Computed values

PET-OMAD-S (machine-learned potential) run on cubic Cd4Te3Se (P-43m), -3% isotropic strain within the (111) plane finished: strain energy per atom = 13.34 meV atom⁻¹, average of the two in-plane principal stresses (tension taken as positive) = -2.212 GPa
PET-MAD-S 1.6 (machine-learned potential) run on Cd4SSe2Te (P3m1) finished: C44 = 13.31 GPa, Poisson's ratio (Hill) = 0.352, longitudinal sound velocity vl (polycrystalline) = 3.527 km/s, transverse sound velocity vt of the polycrystalline aggregate = 1.685 km/s, Debye characteristic temperature from elastic data = 182.8 K
GGA-PBEsol run on CdSiN2 (R3m) finished: minimum optical phonon frequency ω_min at the Γ point (imaginary modes negative) = 114.9 1/cm
BLYP run on orthorhombic In3PdNi2 (Cmmm), under biaxial strain of +3% in the (001) plane, other dimensions fixed finished: density of states N(E) averaged over approximately EF ± 0.2 eV = 0.564 states/eV per atom